Computed values

Si–Ca–O glass (20.9 at.% Si, 18.6 at.% Ca and 60.5 at.% O) was studied in r2SCAN+rVV10 (remark: a learned potential made the glass; this method failed its lab check; its conductivities tend to be low), where its thermal conductivity (Allen-Feldman, 100 K) equals 0.461 W m⁻¹ K⁻¹, its thermal conductivity (Allen-Feldman, 150 K) equals 0.612 W m⁻¹ K⁻¹, its thermal conductivity (Allen-Feldman, 200 K) equals 0.707 W m⁻¹ K⁻¹, its thermal conductivity (Allen-Feldman, 250 K) equals 0.770 W m⁻¹ K⁻¹, its thermal conductivity (Allen-Feldman, 400 K) equals 0.876 W m⁻¹ K⁻¹ and its thermal conductivity (Allen-Feldman, 500 K) equals 0.912 W m⁻¹ K⁻¹.

Within r2SCAN+rVV10, SbTeS glass (atomic ratio Sb:Te:S = 21:14:65) (remark: a learned potential made the glass; this method failed its lab check; its conductivities tend to be low) is found to have a thermal conductivity (Allen-Feldman, 600 K) of 0.175 W m⁻¹ K⁻¹.

Ti–Ta–O glass (17.1 at.% Ti, 14 at.% Ta and 69 at.% O) was studied in r2SCAN+rVV10 (remark: a learned potential made the glass; this method failed its lab check; its conductivities tend to be low), where its thermal conductivity (Allen-Feldman, 100 K) equals 0.397 W m⁻¹ K⁻¹, its thermal conductivity (Allen-Feldman, 150 K) equals 0.563 W m⁻¹ K⁻¹, its thermal conductivity (Allen-Feldman, 200 K) equals 0.687 W m⁻¹ K⁻¹, its thermal conductivity (Allen-Feldman, 250 K) equals 0.778 W m⁻¹ K⁻¹, its thermal conductivity (Allen-Feldman, 400 K) equals 0.932 W m⁻¹ K⁻¹ and its thermal conductivity (Allen-Feldman, 500 K) equals 0.983 W m⁻¹ K⁻¹.

SiC:H glass (31 at.% Si, 35 at.% C and 34 at.% H, mass density 2.326 g cm⁻³) was studied in r2SCAN+rVV10 (remark: a learned potential made the glass; this method failed its lab check; its conductivities tend to be low), where its thermal conductivity (Allen-Feldman, 600 K) equals 1.18 W m⁻¹ K⁻¹.

Si–O–N glass (41 at.% Si, 13 at.% O and 46 at.% N) was studied in r2SCAN+rVV10 (remark: a learned potential made the glass; this method failed its lab check; its conductivities tend to be low), where its thermal conductivity (Allen-Feldman, 600 K) equals 1.71 W m⁻¹ K⁻¹.

C:H glass (59 at.% C and 41 at.% H, mass density 1.718 g cm⁻³) was studied in r2SCAN+rVV10 (remark: a learned potential made the glass; this method failed its lab check; its conductivities tend to be low), where its thermal conductivity (Allen-Feldman, 600 K) equals 1.33 W m⁻¹ K⁻¹.

Within r2SCAN+rVV10, Nb–Ti–Ta–O glass (10.5 at.% Nb, 10.5 at.% Ti, 9 at.% Ta and 69.9 at.% O) (remark: a learned potential made the glass; this method failed its lab check; its conductivities tend to be low) is found to have a thermal conductivity (Allen-Feldman, 600 K) of 0.982 W m⁻¹ K⁻¹.

Within r2SCAN+rVV10, Si:H glass (58 at.% Si and 42 at.% H, mass density 1.881 g cm⁻³) (remark: a learned potential made the glass; this method failed its lab check; its conductivities tend to be low) is found to have a thermal conductivity (Allen-Feldman, 600 K) of 0.521 W m⁻¹ K⁻¹.

Within r2SCAN+rVV10, Si–Ge–Nb–Ga–O glass (18.2 at.% Si, 6.3 at.% Ge, 5 at.% Nb, 3.6 at.% Ga and 66.9 at.% O) (remark: a learned potential made the glass; this method failed its lab check; its conductivities tend to be low) is found to have a thermal conductivity (Allen-Feldman, 100 K) of 0.391 W m⁻¹ K⁻¹, a thermal conductivity (Allen-Feldman, 150 K) of 0.507 W m⁻¹ K⁻¹, a thermal conductivity (Allen-Feldman, 200 K) of 0.580 W m⁻¹ K⁻¹, a thermal conductivity (Allen-Feldman, 250 K) of 0.632 W m⁻¹ K⁻¹, a thermal conductivity (Allen-Feldman, 400 K) of 0.725 W m⁻¹ K⁻¹ and a thermal conductivity (Allen-Feldman, 500 K) of 0.759 W m⁻¹ K⁻¹.

Sn–In–Hf–Ga–O glass (16.4 at.% Sn, 9.6 at.% In, 5.7 at.% Hf, 3.9 at.% Ga and 64.4 at.% O) was studied in r2SCAN+rVV10 (remark: a learned potential made the glass; this method failed its lab check; its conductivities tend to be low), where its thermal conductivity (Allen-Feldman, 600 K) equals 0.919 W m⁻¹ K⁻¹.

Within r2SCAN+rVV10, Al–Ti–Hf–O glass (21 at.% Al, 10.7 at.% Ti, 5.2 at.% Hf and 63.2 at.% O) (remark: a learned potential made the glass; this method failed its lab check; its conductivities tend to be low) is found to have a thermal conductivity (Allen-Feldman, 600 K) of 1.48 W m⁻¹ K⁻¹.

Within r2SCAN+rVV10, amorphous In74Sn26 oxide (remark: a learned potential made the glass; this method failed its lab check; its conductivities tend to be low) is found to have a thermal conductivity (Allen-Feldman, 100 K) of 0.435 W m⁻¹ K⁻¹, a thermal conductivity (Allen-Feldman, 150 K) of 0.570 W m⁻¹ K⁻¹, a thermal conductivity (Allen-Feldman, 200 K) of 0.665 W m⁻¹ K⁻¹, a thermal conductivity (Allen-Feldman, 250 K) of 0.730 W m⁻¹ K⁻¹, a thermal conductivity (Allen-Feldman, 400 K) of 0.830 W m⁻¹ K⁻¹ and a thermal conductivity (Allen-Feldman, 500 K) of 0.859 W m⁻¹ K⁻¹.

Within r2SCAN+rVV10, SnGeSe glass (atomic ratio Sn:Ge:Se = 14:17:69) (remark: a learned potential made the glass; this method failed its lab check; its conductivities tend to be low) is found to have a thermal conductivity (Allen-Feldman, 600 K) of 0.140 W m⁻¹ K⁻¹.

Within r2SCAN+rVV10, GeSbTeS glass (atomic ratio Ge:Sb:Te:S = 28:36:17:19) (remark: a learned potential made the glass; this method failed its lab check; its conductivities tend to be low) is found to have a thermal conductivity (Allen-Feldman, 100 K) of 0.151 W m⁻¹ K⁻¹, a thermal conductivity (Allen-Feldman, 150 K) of 0.158 W m⁻¹ K⁻¹, a thermal conductivity (Allen-Feldman, 200 K) of 0.162 W m⁻¹ K⁻¹, a thermal conductivity (Allen-Feldman, 250 K) of 0.163 W m⁻¹ K⁻¹, a thermal conductivity (Allen-Feldman, 400 K) of 0.165 W m⁻¹ K⁻¹ and a thermal conductivity (Allen-Feldman, 500 K) of 0.165 W m⁻¹ K⁻¹.

Within r2SCAN+rVV10, GePSeS glass (atomic ratio Ge:P:Se:S = 21:6:65:8) (remark: a learned potential made the glass; this method failed its lab check; its conductivities tend to be low) is found to have a thermal conductivity (Allen-Feldman, 600 K) of 0.136 W m⁻¹ K⁻¹.

Pb–Bi–Ba–Te–O glass (21.7 at.% Pb, 8.7 at.% Bi, 4.3 at.% Ba, 8.7 at.% Te and 56.5 at.% O) was studied in r2SCAN+rVV10 (remark: a learned potential made the glass; this method failed its lab check; its conductivities tend to be low), where its thermal conductivity (Allen-Feldman, 100 K) equals 0.197 W m⁻¹ K⁻¹, its thermal conductivity (Allen-Feldman, 150 K) equals 0.239 W m⁻¹ K⁻¹, its thermal conductivity (Allen-Feldman, 200 K) equals 0.269 W m⁻¹ K⁻¹, its thermal conductivity (Allen-Feldman, 250 K) equals 0.289 W m⁻¹ K⁻¹, its thermal conductivity (Allen-Feldman, 400 K) equals 0.319 W m⁻¹ K⁻¹ and its thermal conductivity (Allen-Feldman, 500 K) equals 0.328 W m⁻¹ K⁻¹.

amorphous Ta35Te65 oxide was studied in r2SCAN+rVV10 (remark: a learned potential made the glass; this method failed its lab check; its conductivities tend to be low), where its thermal conductivity (Allen-Feldman, 100 K) equals 0.307 W m⁻¹ K⁻¹, its thermal conductivity (Allen-Feldman, 150 K) equals 0.405 W m⁻¹ K⁻¹, its thermal conductivity (Allen-Feldman, 200 K) equals 0.475 W m⁻¹ K⁻¹, its thermal conductivity (Allen-Feldman, 250 K) equals 0.526 W m⁻¹ K⁻¹, its thermal conductivity (Allen-Feldman, 400 K) equals 0.611 W m⁻¹ K⁻¹ and its thermal conductivity (Allen-Feldman, 500 K) equals 0.638 W m⁻¹ K⁻¹.

Within r2SCAN+rVV10, AsTeSe glass (atomic ratio As:Te:Se = 30:25:45) (remark: a learned potential made the glass; this method failed its lab check; its conductivities tend to be low) is found to have a thermal conductivity (Allen-Feldman, 100 K) of 0.126 W m⁻¹ K⁻¹, a thermal conductivity (Allen-Feldman, 150 K) of 0.132 W m⁻¹ K⁻¹, a thermal conductivity (Allen-Feldman, 200 K) of 0.134 W m⁻¹ K⁻¹, a thermal conductivity (Allen-Feldman, 250 K) of 0.136 W m⁻¹ K⁻¹, a thermal conductivity (Allen-Feldman, 400 K) of 0.137 W m⁻¹ K⁻¹ and a thermal conductivity (Allen-Feldman, 500 K) of 0.137 W m⁻¹ K⁻¹.

GeAsTeSe glass (atomic ratio Ge:As:Te:Se = 41:21:22:16) was studied in r2SCAN+rVV10 (remark: a learned potential made the glass; this method failed its lab check; its conductivities tend to be low), where its thermal conductivity (Allen-Feldman, 600 K) equals 0.177 W m⁻¹ K⁻¹.

BC:H glass (10 at.% B, 64 at.% C and 26 at.% H, mass density 2.076 g cm⁻³) was studied in r2SCAN+rVV10 (remark: a learned potential made the glass; this method failed its lab check; its conductivities tend to be low), where its thermal conductivity (Allen-Feldman, 100 K) equals 0.405 W m⁻¹ K⁻¹, its thermal conductivity (Allen-Feldman, 150 K) equals 0.699 W m⁻¹ K⁻¹, its thermal conductivity (Allen-Feldman, 200 K) equals 0.976 W m⁻¹ K⁻¹, its thermal conductivity (Allen-Feldman, 250 K) equals 1.22 W m⁻¹ K⁻¹, its thermal conductivity (Allen-Feldman, 400 K) equals 1.73 W m⁻¹ K⁻¹ and its thermal conductivity (Allen-Feldman, 500 K) equals 1.94 W m⁻¹ K⁻¹.

Within r2SCAN+rVV10, Ga–In–Sn–Zn–O glass (11.6 at.% Ga, 11.2 at.% In, 11.2 at.% Sn, 4.6 at.% Zn and 61.3 at.% O) (remark: a learned potential made the glass; this method failed its lab check; its conductivities tend to be low) is found to have a thermal conductivity (Allen-Feldman, 600 K) of 0.937 W m⁻¹ K⁻¹.

AgSiSbSe glass (atomic ratio Ag:Si:Sb:Se = 24:10:13:53) was studied in r2SCAN+rVV10 (remark: a learned potential made the glass; this method failed its lab check; its conductivities tend to be low), where its thermal conductivity (Allen-Feldman, 100 K) equals 0.165 W m⁻¹ K⁻¹, its thermal conductivity (Allen-Feldman, 150 K) equals 0.176 W m⁻¹ K⁻¹, its thermal conductivity (Allen-Feldman, 200 K) equals 0.181 W m⁻¹ K⁻¹, its thermal conductivity (Allen-Feldman, 250 K) equals 0.183 W m⁻¹ K⁻¹, its thermal conductivity (Allen-Feldman, 400 K) equals 0.186 W m⁻¹ K⁻¹ and its thermal conductivity (Allen-Feldman, 500 K) equals 0.186 W m⁻¹ K⁻¹.

Sn₂₂.₁In₇.₅Ga₆O₆₄.₄ glass was studied in r2SCAN+rVV10 (remark: a learned potential made the glass; this method failed its lab check; its conductivities tend to be low), where its thermal conductivity (Allen-Feldman, 600 K) equals 0.958 W m⁻¹ K⁻¹.

amorphous Si oxynitride with 30% N was studied in r2SCAN+rVV10 (remark: a learned potential made the glass; the cells have voids; this method failed its lab check; its conductivities tend to be low), where its thermal conductivity (Allen-Feldman, 100 K) equals 0.427 W m⁻¹ K⁻¹, its thermal conductivity (Allen-Feldman, 150 K) equals 0.634 W m⁻¹ K⁻¹, its thermal conductivity (Allen-Feldman, 200 K) equals 0.784 W m⁻¹ K⁻¹, its thermal conductivity (Allen-Feldman, 250 K) equals 0.896 W m⁻¹ K⁻¹, its thermal conductivity (Allen-Feldman, 400 K) equals 1.10 W m⁻¹ K⁻¹ and its thermal conductivity (Allen-Feldman, 500 K) equals 1.17 W m⁻¹ K⁻¹.

Within r2SCAN+rVV10, Hf–La–O–N glass (25.1 at.% Hf, 15.4 at.% La, 31.5 at.% O and 27.9 at.% N) (remark: a learned potential made the glass; this method failed its lab check; its conductivities tend to be low) is found to have a thermal conductivity (Allen-Feldman, 100 K) of 0.403 W m⁻¹ K⁻¹, a thermal conductivity (Allen-Feldman, 150 K) of 0.528 W m⁻¹ K⁻¹, a thermal conductivity (Allen-Feldman, 200 K) of 0.619 W m⁻¹ K⁻¹, a thermal conductivity (Allen-Feldman, 250 K) of 0.684 W m⁻¹ K⁻¹, a thermal conductivity (Allen-Feldman, 400 K) of 0.785 W m⁻¹ K⁻¹ and a thermal conductivity (Allen-Feldman, 500 K) of 0.816 W m⁻¹ K⁻¹.

amorphous Sn74Si26 oxide was studied in r2SCAN+rVV10 (remark: a learned potential made the glass; this method failed its lab check; its conductivities tend to be low), where its thermal conductivity (Allen-Feldman, 100 K) equals 0.377 W m⁻¹ K⁻¹, its thermal conductivity (Allen-Feldman, 150 K) equals 0.496 W m⁻¹ K⁻¹, its thermal conductivity (Allen-Feldman, 200 K) equals 0.575 W m⁻¹ K⁻¹, its thermal conductivity (Allen-Feldman, 250 K) equals 0.631 W m⁻¹ K⁻¹, its thermal conductivity (Allen-Feldman, 400 K) equals 0.719 W m⁻¹ K⁻¹ and its thermal conductivity (Allen-Feldman, 500 K) equals 0.747 W m⁻¹ K⁻¹.

Hf–Ti–O glass (21.3 at.% Hf, 12 at.% Ti and 66.7 at.% O) was studied in r2SCAN+rVV10 (remark: a learned potential made the glass; this method failed its lab check; its conductivities tend to be low), where its thermal conductivity (Allen-Feldman, 100 K) equals 0.386 W m⁻¹ K⁻¹, its thermal conductivity (Allen-Feldman, 150 K) equals 0.557 W m⁻¹ K⁻¹, its thermal conductivity (Allen-Feldman, 200 K) equals 0.693 W m⁻¹ K⁻¹, its thermal conductivity (Allen-Feldman, 250 K) equals 0.794 W m⁻¹ K⁻¹, its thermal conductivity (Allen-Feldman, 400 K) equals 0.961 W m⁻¹ K⁻¹ and its thermal conductivity (Allen-Feldman, 500 K) equals 1.01 W m⁻¹ K⁻¹.

Within r2SCAN+rVV10, In–Sn–Zr–O glass (17 at.% In, 10.8 at.% Sn, 8.3 at.% Zr and 63.8 at.% O) (remark: a learned potential made the glass; this method failed its lab check; its conductivities tend to be low) is found to have a thermal conductivity (Allen-Feldman, 600 K) of 1.00 W m⁻¹ K⁻¹.

amorphous Hf2Si2O5N2 was studied in r2SCAN+rVV10 (remark: a learned potential made the glass; this method failed its lab check; its conductivities tend to be low), where its thermal conductivity (Allen-Feldman, 600 K) equals 0.805 W m⁻¹ K⁻¹.

Within r2SCAN+rVV10, Zr–Al–O glass (30.5 at.% Zr, 3.4 at.% Al and 66.1 at.% O) (remark: a learned potential made the glass; this method failed its lab check; its conductivities tend to be low) is found to have a thermal conductivity (Allen-Feldman, 100 K) of 0.490 W m⁻¹ K⁻¹, a thermal conductivity (Allen-Feldman, 150 K) of 0.704 W m⁻¹ K⁻¹, a thermal conductivity (Allen-Feldman, 200 K) of 0.857 W m⁻¹ K⁻¹, a thermal conductivity (Allen-Feldman, 250 K) of 0.965 W m⁻¹ K⁻¹, a thermal conductivity (Allen-Feldman, 400 K) of 1.13 W m⁻¹ K⁻¹ and a thermal conductivity (Allen-Feldman, 500 K) of 1.18 W m⁻¹ K⁻¹.

Within r2SCAN+rVV10, Al–Zr–Ta–Nb–O glass (12.7 at.% Al, 8 at.% Zr, 7 at.% Ta, 5.7 at.% Nb and 66.7 at.% O) (remark: a learned potential made the glass; this method failed its lab check; its conductivities tend to be low) is found to have a thermal conductivity (Allen-Feldman, 100 K) of 0.407 W m⁻¹ K⁻¹, a thermal conductivity (Allen-Feldman, 150 K) of 0.591 W m⁻¹ K⁻¹, a thermal conductivity (Allen-Feldman, 200 K) of 0.730 W m⁻¹ K⁻¹, a thermal conductivity (Allen-Feldman, 250 K) of 0.832 W m⁻¹ K⁻¹, a thermal conductivity (Allen-Feldman, 400 K) of 1.00 W m⁻¹ K⁻¹ and a thermal conductivity (Allen-Feldman, 500 K) of 1.06 W m⁻¹ K⁻¹.

amorphous P15Ge5Te47S33 was studied in r2SCAN+rVV10 (remark: a learned potential made the glass; the alloy has partly unmixed; this method failed its lab check; its conductivities tend to be low), where its thermal conductivity (Allen-Feldman, 100 K) equals 0.123 W m⁻¹ K⁻¹, its thermal conductivity (Allen-Feldman, 150 K) equals 0.130 W m⁻¹ K⁻¹, its thermal conductivity (Allen-Feldman, 200 K) equals 0.133 W m⁻¹ K⁻¹, its thermal conductivity (Allen-Feldman, 250 K) equals 0.134 W m⁻¹ K⁻¹, its thermal conductivity (Allen-Feldman, 400 K) equals 0.136 W m⁻¹ K⁻¹ and its thermal conductivity (Allen-Feldman, 500 K) equals 0.136 W m⁻¹ K⁻¹.